Task: estimate the r2SCAN meta-GGA result for W2OsRh3 (Pmn21).
Answer: mean energy for a set of vacant lattice sites 2.84 eV

Task: estimate the r2SCAN meta-GGA result for Al13Zr5Ge2 (Immm).
Answer: mean energy for a set of vacant lattice sites 1.94 eV